DFT results

Mg₂SnPbS₂Se₂ in Cm, No. 8 by PBEsol => atomic volume 22.5 Å³/atom